DFT results

| Compound | Space group | Method | Calculated direct band gap [eV] |
|---|---|---|---|
| Cu₃Mg₂SbO₆ | #167 | N12-SX | 2.526 |